Simulation summary

LiAuI$_{2}$ (I$\bar{4}$2d, #122)
functional: GGA-PBE
energy of formation: -0.58 eV per atom